DFT results

crystal	theory	remark	real part of the refractive index at 633 nm
non-crystalline Zn₀.₆Ga₀.₂₈In₀.₁₂O₁.₂	r2SCAN with HSE06's shift	a learned potential made the glass	2.023
non-crystalline Sn₀.₅₄In₀.₄₆O₁.₇₇	r2SCAN with HSE06's shift	a learned potential made the glass	2.116
non-crystalline In₀.₅₇Zn₀.₂₈Sn₀.₁₅O₁.₄₃₅	r2SCAN with HSE06's shift	a learned potential made the glass	2.124
non-crystalline Al₂O₃-Y₂O₃-La₂O₃ (19 mol% Y₂O₃ and 17 mol% La₂O₃, balance Al₂O₃)	r2SCAN with HSE06's shift	a learned potential made the glass	1.803
amorphous Sn29In28Al25Zn18 oxide	r2SCAN with HSE06's shift	a learned potential made the glass	1.967
non-crystalline Si (2.075 g/cc)	r2SCAN with HSE06's shift	a learned potential made the glass; this method failed a lab check: refractive index	4.254
amorphous Zn65Ga19Sn16 oxide	r2SCAN with HSE06's shift	a learned potential made the glass	2.013
non-crystalline ZnO-SnO₂-MgO-GeO₂ (molar ratio 33:27:21:19)	r2SCAN with HSE06's shift	a learned potential made the glass	1.930
amorphous Zn63Sn26In11 oxide	r2SCAN with HSE06's shift	a learned potential made the glass	2.093
non-crystalline Si₇₉C₁₆O₅ (2.169 g/cc)	r2SCAN with HSE06's shift	a learned potential made the glass; this method failed a lab check: refractive index	3.703
non-crystalline Si₄₀N₃₉B₁₄O₇ (2.405 g/cc)	r2SCAN with HSE06's shift	a learned potential made the glass; this method failed a lab check: refractive index	2.426
non-crystalline Bi₂O₃-Ga₂O₃-TeO₂ (molar ratio 40.4:35.1:24.6)	r2SCAN with HSE06's shift	a learned potential made the glass	2.160
non-crystalline Si₀.₄₁C₀.₂₄N₀.₁₇H₀.₁₈ (2.388 g/cc)	r2SCAN with HSE06's shift	a learned potential made the glass; this method failed a lab check: refractive index	2.329